compound; space group; method; remark; energy of formation [eV per atom]
Cu₆TaTi; No. 25; DFT-LDA; doubtful: it includes the strain energy of another functional's geometry; 0.0
ordered Si₀.₅Ge₀.₅; No. 194; DFT (PBEsol); -; 0.3
Co₄YCeSi₄; No. 12; PET-OMat-S (machine-learned potential); -; -0.8
CuAuCl₂; No. 123; SevenNet-l3i5 (machine-learned potential); doubtful: it relaxed to a cell whose proportions differ from the given one's by over 8%; 0.0